Li2ZnSiSe4 (I-4) by r2SCANh => total magnetic moment per atom 0.00 μB per atom
ZrNbRh6 (P63/mmc) by r2SCAN meta-GGA => total magnetic moment per atom 0.00 μB per atom
ordered Cd0.8Zn0.2Se (I-4) by r2SCAN+rVV10 => total magnetic moment per atom 0.00 μB per atom
Sc7P3 (P63mc) by r2SCAN meta-GGA (remark: the magnetic order is undecided) => total magnetic moment per atom 0.11 μB per atom
ordered Ba0.5Sr0.5MoO3 (Fm-3m) by r2SCAN meta-GGA => total magnetic moment per atom 0.00 μB per atom
Na3CrF6 (P21/c) by r2SCAN+U (remark: the magnetic order is undecided) => total magnetic moment per atom 0.30 μB per atom
MgV2O6 (P-1) by r2SCAN+U => total magnetic moment per atom 0.00 μB per atom
PrTc4Si2 (Cmmm) by r2SCAN meta-GGA (remark: 4f moments left out) => total magnetic moment per atom 0.00 μB per atom